Simulation summary

| compound | space group | case | theory | remark | result |
|---|---|---|---|---|---|
| GeSi2S6 | C2/c | holes | HSE06+SOC | - | Seebeck coefficient α for a doping density of 1e+21/cm³ at 300 K 55 μV/K |
| antifluorite Mg2Pb | - | holes | HSE06+SOC | - | Seebeck coefficient α for a doping density of 1e+18/cm³ at 300 K -45 μV/K; Seebeck coefficient α for a doping density of 1e+19/cm³ at 300 K -43 μV/K; Seebeck coefficient α for a doping density of 1e+20/cm³ at 300 K -14 μV/K |
| thallium mercury chloride (TlHg5Cl11) | C2/m | mobile electrons | r2SCAN+SOC | - | Seebeck coefficient α for a doping density of 1e+21/cm³ at 300 K -22 μV/K |
| LaInF6 | Fm-3m | electrons | HSE06+SOC | - | Seebeck coefficient α for a doping density of 1e+18/cm³ at 300 K -445 μV/K; Seebeck coefficient α for a doping density of 1e+19/cm³ at 300 K -251 μV/K; Seebeck coefficient α for a doping density of 1e+20/cm³ at 300 K -91 μV/K; Seebeck coefficient α for a doping density of 1e+21/cm³ at 300 K -21 μV/K |
| ThPSe | P4/nmm | holes | r2SCAN+SOC | The undoped crystal's own electrons and holes change the coefficient by 10 μV/K or more up to 10²¹ per cm³ at 300 K, up to 10²¹ at 600 K and up to 10²¹ at 900 K, and the second set's often at heavier doping and lower temperature too. Those values hang on the overlap, and on giving electrons and holes the same relaxation time. r2SCAN can close a real gap | Seebeck coefficient α for a doping density of 1e+18/cm³ at 300 K 0 μV/K; Seebeck coefficient α for a doping density of 1e+19/cm³ at 300 K 0 μV/K; Seebeck coefficient α for a doping density of 1e+20/cm³ at 300 K 0 μV/K; Seebeck coefficient α for a doping density of 1e+21/cm³ at 300 K 2 μV/K |
| Bi4As2S3 | P-3m1 | electrons | HSE06+SOC | - | Seebeck coefficient α for a doping density of 1e+18/cm³ at 300 K 25 μV/K |
| 27R-SiC | R3m | electrons | HSE06+SOC | - | Seebeck coefficient α for a doping density of 1e+18/cm³ at 300 K -485 μV/K; Seebeck coefficient α for a doping density of 1e+19/cm³ at 300 K -290 μV/K; Seebeck coefficient α for a doping density of 1e+20/cm³ at 300 K -112 μV/K; Seebeck coefficient α for a doping density of 1e+21/cm³ at 300 K -30 μV/K |
| lithium barium cadmium germanide (Li2BaCd2Ge2) | R-3m | mobile electrons | r2SCAN+SOC | The undoped crystal's own electrons and holes change the coefficient by 10 μV/K or more up to 10²¹ per cm³ at 300 K, up to 10²¹ at 600 K and up to 10²¹ at 900 K, and the second set's often at heavier doping and lower temperature too. Those values hang on the overlap, and on giving electrons and holes the same relaxation time. r2SCAN can close a real gap. HSE06 gives these bands no gap | Seebeck coefficient α for a doping density of 1e+21/cm³ at 300 K -7 μV/K |
| Bi4SiSe7 | P-3m1 | holes | r2SCAN+SOC | The undoped crystal's own electrons and holes change the coefficient by 10 μV/K or more up to 10¹⁹ per cm³ at 300 K, up to 10²⁰ at 600 K and up to 10²¹ at 900 K, and the second set's often at heavier doping and lower temperature too. Those values, of which some even have their sign reversed, hang on the gap, and on giving electrons and holes the same relaxation time. r2SCAN usually makes a gap too narrow. HSE06 gives these bands a gap of 0.22 eV | Seebeck coefficient α for a doping density of 1e+18/cm³ at 300 K -8 μV/K; Seebeck coefficient α for a doping density of 1e+21/cm³ at 300 K 89 μV/K |
| lanthanum tin fluoride (LaSnF7) | P2_1/c | mobile electrons | HSE06+SOC | - | Seebeck coefficient α for a doping density of 1e+21/cm³ at 300 K -7 μV/K |
| LiHF2 | R-3m | holes | HSE06+SOC | - | Seebeck coefficient α for a doping density of 1e+18/cm³ at 300 K 844 μV/K; Seebeck coefficient α for a doping density of 1e+19/cm³ at 300 K 645 μV/K; Seebeck coefficient α for a doping density of 1e+20/cm³ at 300 K 447 μV/K; Seebeck coefficient α for a doping density of 1e+21/cm³ at 300 K 251 μV/K |
| BaY6Si3B6O24F2 | P3m1 | mobile electrons | HSE06+SOC | - | Seebeck coefficient α for a doping density of 1e+21/cm³ at 300 K -14 μV/K |
| α-PbO2-type SnO2 | - | holes | HSE06+SOC | - | Seebeck coefficient α for a doping density of 1e+18/cm³ at 300 K 822 μV/K; Seebeck coefficient α for a doping density of 1e+19/cm³ at 300 K 624 μV/K; Seebeck coefficient α for a doping density of 1e+20/cm³ at 300 K 427 μV/K; Seebeck coefficient α for a doping density of 1e+21/cm³ at 300 K 244 μV/K |
| Ba2ZnAsN | P2_1/m | holes | HSE06+SOC | - | Seebeck coefficient α for a doping density of 1e+21/cm³ at 300 K 8 μV/K |
| intermetallic LaCuSn | P6_3/mmc | mobile electrons | HSE06+SOC | - | Seebeck coefficient α for a doping density of 1e+21/cm³ at 300 K -10 μV/K |
| BaAl2Se4 | Cccm | electrons | HSE06+SOC | - | Seebeck coefficient α for a doping density of 1e+21/cm³ at 300 K -44 μV/K |